First-principles data

Au2 Ba1 O4 (space group I41/a) by r²SCAN -> nearest neighbours (Au–O) 2.01 Å, nearest neighbours (Ba–O) 2.76 Å
MnRu3 (space group P63/mmc) by r²SCAN -> net magnetic moment 0.29 μB/atom